DFT results

amorphous indium gallium oxide with an atomic In:Ga ratio of 1:5, O atom (bonded to 1 In and 2 Ga; 2.64 Å from the defect) at interstitial H (charge -1; as H on metal; nearest metals Ga at 1.7 Å, In at 2.3 Å, Ga at 2.5 Å, In at 2.8 Å and In at 3.1 Å); r²SCAN (remark: such values missed their lab check; a learned potential made the glass; usually not the lowest form at this charge); quadrupole coupling C_Q of ¹⁷O 4.07 MHz; field-gradient asymmetry η 0.42
amorphous In-Zn oxide (In:Zn = 1:3), O atom (bonded to 2 In and 1 Zn; to 2 In and 2 Zn without the defect; 2.30 Å from the defect) at an O vacancy holding one H (charge +1; as H on metal; the missing O was bonded to 3 In and 1 Zn; nearest metals Zn at 2.0 Å, In at 2.1 Å, In at 2.2 Å, In at 2.7 Å and Zn at 2.8 Å); r²SCAN (remark: such values missed their lab check; a learned potential made the glass; the sign means little, as η is near 1); quadrupole coupling C_Q of ¹⁷O 2.74 MHz; field-gradient asymmetry η 0.91